Simulation summary

[r2SCAN+D3(BJ)] Be₂Zn₄S₂TeSe₃ (C2): directional harmonic mean hole mass ⟨1/m_h*⟩⁻¹ = 0.359 mₑ
[DFT-LDA] PbZrP₂O₈ (P3̄m1) (remark: doubtful): directional harmonic mean hole mass ⟨1/m_h*⟩⁻¹ = 3.954 mₑ
[WC] BaPb₄SnS₆ (C2/m): directional harmonic mean hole mass ⟨1/m_h*⟩⁻¹ = 0.385 mₑ, E_mix (ref. Ba₅SnS₆ and Pb₅SnS₆, both C2/m) = 0.849 meV atom⁻¹
[vdW-DF2] BiAsS₃ (Pmn2₁) (remark: doubtful): directional harmonic mean hole mass ⟨1/m_h*⟩⁻¹ = 1.108 mₑ
[DFT (PBEsol)] CrAlF₆ (R3̄) (remark: doubtful): directional harmonic mean hole mass ⟨1/m_h*⟩⁻¹ = 5.995 mₑ
[TM] MgHfIrTl (F-43m): directional harmonic mean hole mass ⟨1/m_h*⟩⁻¹ = 0.490 mₑ
[r2SCAN meta-GGA] CuAlSeS (Cc): directional harmonic mean hole mass ⟨1/m_h*⟩⁻¹ = 0.604 mₑ, maximum phonon frequency at Γ (simulation cell) = 430.0 cm^-1, E_mix (ref. CuAlSe₂ and CuAlS₂, both I4̄2d) = 5.233 meV atom⁻¹
[vdW-DF-cx] Na2Li2BaP2 (R-3m): directional harmonic mean hole mass ⟨1/m_h*⟩⁻¹ = 0.467 mₑ
[r2SCAN meta-GGA] Pb5S2Se3 (R3m): directional harmonic mean hole mass ⟨1/m_h*⟩⁻¹ = 0.692 mₑ
[r2SCAN meta-GGA] CdTlGaSe₂Te₂ (C2): directional harmonic mean hole mass ⟨1/m_h*⟩⁻¹ = 0.236 mₑ
[r2SCAN+D3(BJ)] Ge₂TeS₂Se (Cm) (remark: doubtful): directional harmonic mean hole mass ⟨1/m_h*⟩⁻¹ = 1.491 mₑ
[DFT (PBEsol)] SrMgSe₄ (I222): directional harmonic mean hole mass ⟨1/m_h*⟩⁻¹ = 0.603 mₑ, shear modulus (VRH average) = 23.22 GPa, Hill-averaged Young's modulus = 59.17 GPa, Hill-averaged Poisson ratio = 0.274, longitudinal wave speed c_L in a polycrystal = 3.955 km/s
[r2SCAN meta-GGA] CrCdInF₆ (P312) (remark: doubtful: two programs disagree under PBEsol): directional harmonic mean hole mass ⟨1/m_h*⟩⁻¹ = 1.940 mₑ, max. atomic spin moment m_s = 2.561 μB
[mTASK] Hf2N2S (P63/mmc): directional harmonic mean hole mass ⟨1/m_h*⟩⁻¹ = 0.446 mₑ
[r2SCAN+rVV10] HgCd₃STe₃ (P3m1) (remark: doubtful: the gap is so narrow that the bands may be inverted): directional harmonic mean hole mass ⟨1/m_h*⟩⁻¹ = 0.112 mₑ
[r2SCAN meta-GGA] Rb₄AuBr₃ (Cmmm) (remark: doubtful): directional harmonic mean hole mass ⟨1/m_h*⟩⁻¹ = 3.566 mₑ
[DFT-LDA] ordered Li₀.₂₅Na₀.₇₅I (I4̄2m): directional harmonic mean hole mass ⟨1/m_h*⟩⁻¹ = 1.153 mₑ
[LMBJ] Mg3Cd2ZnSe6 (P3m1): directional harmonic mean hole mass ⟨1/m_h*⟩⁻¹ = 0.653 mₑ
[DFT (PBEsol)] NaBaAs (F-43m) (remark: doubtful): directional harmonic mean hole mass ⟨1/m_h*⟩⁻¹ = 1.055 mₑ
[r2SCAN+D3(BJ)] ordered Sr₀.₂₅Ca₀.₇₅S (P4/mmm): directional harmonic mean hole mass ⟨1/m_h*⟩⁻¹ = 0.527 mₑ
[GFN1-xTB (tight binding)] Cu₂CdI₄ (I4̄2m): directional harmonic mean hole mass ⟨1/m_h*⟩⁻¹ = 0.854 mₑ, shear modulus (VRH average) = 10.93 GPa, Hill-averaged Young's modulus = 27.65 GPa, C11 = 29.11 GPa, C12 = 16.75 GPa
[TM] PtTeO₄ (I4̄) (remark: doubtful): directional harmonic mean hole mass ⟨1/m_h*⟩⁻¹ = 2.828 mₑ
[DFT (PBEsol)] Sr₂CaB₂O₆ (C2/m) (remark: doubtful): directional harmonic mean hole mass ⟨1/m_h*⟩⁻¹ = 1.562 mₑ
[TM] KZn₂AlS₄ (I4̄2m) (remark: doubtful): directional harmonic mean hole mass ⟨1/m_h*⟩⁻¹ = 1.733 mₑ